Computed values

With ωB97M-V//r2SCAN+rVV10, we obtain for the reaction SiMe3Cl → SiMe3* + Cl* (dissociative adsorption) on bare (0001) surface of α-Al2O3 (1.37 nm² cell) (remark: not checked against measurements) an E_ads before reaction (negative = bound) of -1.14 eV, an energy of the product relative to the separated reactants of -1.89 eV and a product energy referenced to the separated reactants, at the energetically preferred site found of -2.18 eV.